First-principles data

formula  system  functional  remark  length of the new Si-O bond in the product [Å]  length of the new Cl-Hf bond in the product [Å]
non-crystalline HfO2 with 6.7 surface OH groups per square nanometer  reaction SiCl4 → SiCl3* + Cl*, 1.19 nm² supercell  r²SCAN+rVV10  one patch of a glass that a learned potential made  1.72  2.80